DFT results

r2SCAN+rVV10 shifted to the HSE06 gap gives C7H13N5 in P-1 a long-wavelength refractive index of 1.65, an optical permittivity ε_opt of 2.74, a RI at 589 nm of 1.67, a birefringence Δn at long wavelengths of 0.135, an optical anisotropy Δn (589 nm) of 0.143 and a ν_d of 58.

DFT (r2SCAN) gives ZrRh3Ga2 in P-3m1 an ε_2^inter(3 eV) of 16 and an ε_2^inter(5 eV) of 13.